formula  system  functional  C$_{Q}$(⁶⁹Ga) [MHz]  net spin within the atom's Voronoi cell [electrons]
α-GaN  Fe$_{Ga}$–S$_{N}$ complex, charge +1, spin 5/2, about C3v symmetry, nucleus: Ga with 4 N at 1.94 to 1.98 Å, 4.77 Å from the atom with the most spin  PBEsol on HSE06 geometries  7.51  0.006